Computed values

Crystal & Space group & Functional & Result \\
\hline
monoclinic Ge$_2$TeSe$_4$S$_2$ & Cm, no. 8 & LDA & density of states within about 0.4 eV of the Fermi energy 0.168 states/eV per atom \\
orthorhombic CaNi$_2$O$_5$ & Pmmn, no. 59 & vdW-DF-C09 & density of states within about 0.4 eV of the Fermi energy 0.536 states/eV per atom; degree of spin polarisation around E$_F$ -16.16 %; maximum site-projected spin moment 0.536 μB \\